Calculated properties

Formula	Case	Method	Remark	Infrared intensity (per cell, field normal to the surface) [km/mol]
otherwise H-passivated Si(001)-(2×1) surface	band of the antisymmetric As-H stretch of AsH2 bonded to Ge (one mode per cell) at the reacting site after the step AsH3(g) → AsH2* + H* (at the two atoms of one dimer (bare Ge and bare Ge)), cell area 2.4 nm²	rev-vdW-DF2	not checked against measurements; the product may have lower forms	4.7
α-cristobalite SiO2(101) with 4.9 single silanols per nm²	band of the C-H stretch of CH bonded to two C and Hf (8 modes per cell) at the reacting site after the step O-H* + Hf(MeCp)2Me(OMe) → O-Hf(MeCp)2(OMe)* + CH4, 1.6 nm² cell	rev-vdW-DF2	not checked against measurements; the product may have lower forms	5.7